Crystal, Space group, Case, Method, Remark, Result
InPd4Sc2Y, R-3m, "Y(In)^{×} defect, 32-atom cell", HSE06, -, density of states within about 0.4 eV of the Fermi level 0.493 states/eV per atom
C3Se2Cl4, P21/m, "V(Cl)^{×} defect (site 3 of 3), 36-atom cell", r2SCAN+D3(BJ), -, net spin moment of the cell 1 μB; largest spin moment on one atom 0.376 μB
GaInAl2N4, I-4, -, BLYP+D3(BJ), -, energy of mixing from In3GaN4 and Al3GaN4 in the I-42m structure 25.69 meV/atom
Y2H2ClI3, P3m1, "I(Cl)^{×} defect, 32-atom cell, from the pure elements", r2SCAN+D3(BJ)-ATM, -, formation energy 1.02 eV
ordered SiTe1.5S0.5, P1, -, rev-vdW-DF2, doubtful: the cell and its end members may not have kept one structure, energy of mixing from SiS2 and SiTe2 in the Ibam structure 25.24 meV/atom
La2Ir4InAs3, P-4m2, "neutral He interstitial, 30-atom cell, from the pure elements", optPBE-vdW, doubtful: it includes the strain energy of another functional's geometry, formation energy 2.06 eV
ZrSc12Mg3, P4/mmm, "Cd(Sc) defect (site 2 of 5), 1 in 24", r2SCAN, -, substitution energy -0.05 eV
Al2Fe3Si3, P-1, "Mo(Al) defect (13-fold site), 1 in 8", r2SCAN, doubtful, substitution energy 1.92 eV
InSb2S4F, -, "Mg(Sb) defect (5-fold site) in a sheet, 1 in 8", HSE06, -, computed widest gap near the Fermi level 1.517 eV; computed gap between filled and empty levels 0.389 eV; net spin moment of the cell 1 μB; largest spin moment on one atom 0.226 μB
AgLaOSe, P4/nmm, "(1 0 0) surface, 10.2 Å film", PBEsol, -, electron affinity 2.88 eV
CuCo4, R-3m, "(10-11) surface, 8.5 Å film", MS-B86bl, -, magnetic moment 1.43 μB/atom
MgHgPbSiP4, I-4, -, LDA, -, elastic Debye temperature 277.4 K
GaNa3I4, I4/mmm, "(1 0 0) surface, 16.0 Å film", PBEsol, -, ionization potential 4.72 eV
TiRb2F5, Immm, "(1 0 0) surface, 10.0 Å film", r2SCAN+D3(BJ), -, magnetic moment 0.12 μB/atom
Ti3IrCo2, P4/mmm, "(101) surface, 8.4 Å film", MACE-MPA-0 (machine-learned potential), -, surface energy 2.22 J/m2
ε-FeSi, -, "Ir(Fe) defect, 1 in 16", r2SCAN, "doubtful: the cells may be in different spin or electronic states, so their differences needn't come from the stated change", substitution energy -0.84 eV